r²SCAN+SOC gives Sc8Si4TeSe3 in R-3m, rhombohedral (remark: doubtful: it includes the strain energy of another functional's geometry) an alloy formation enthalpy from the R-3m parent compounds Sc2SiTe and Sc2SiSe of 13.27 meV atom⁻¹.